Simulation summary

## Ta₄CoSi (space group P4/mcc, No. 124), neutral vacancy on the Ta sublattice, 24 atoms/cell
r2SCAN results
electronic density of states near the Fermi level (within about 0.4 eV): 0.724 states/eV per atom

## Ba₄Sc₃O₁₀ (space group I4/mmm, No. 139), neutral vacancy on the Sc sublattice (site 2 of 2), 34 atoms/cell
r2SCAN results
electronic density of states near the Fermi level (within about 0.4 eV): 1.089 states/eV per atom

## TaVMoRu (space group P4mm, No. 99), neutral vanadium-on-Ru antisite defect, 32 atoms/cell
PBEsol results
electronic density of states near the Fermi level (within about 0.4 eV): 0.616 states/eV per atom

## Y₃Pt₄Ge₄ (space group C2/m, No. 12)
HSE06 results
electronic density of states near the Fermi level (within about 0.4 eV): 0.270 states/eV per atom

## Rh4Cu2B3 (space group Amm2), neutral B-on-Rh antisite (site 3 of 4), 36-atom cell
PBEsol results
electronic density of states near the Fermi level (within about 0.4 eV): 0.329 states/eV per atom

## Hf₅ZrC₂N₄ (space group P-3m1, No. 164), neutral vacancy on the Hf sublattice (site 2 of 3), 36 atoms/cell
HSE06 results
electronic density of states near the Fermi level (within about 0.4 eV): 0.189 states/eV per atom

## SmAu₂Si₂ (space group I4/mmm, No. 139), Ca dopant on a Sm site, 1/5 substitution
r2SCAN results
electronic density of states near the Fermi level (within about 0.4 eV): 0.597 states/eV per atom
degree of spin polarisation around EF: 54.02 %
total spin magnetic moment of the cell: 22.57 μ_B
largest atomic spin magnetic moment: 5.295 μ_B

## LaSc2Ni (space group P4/mmm)
r²SCAN+rVV10 results
electronic density of states near the Fermi level (within about 0.4 eV): 1.044 states/eV per atom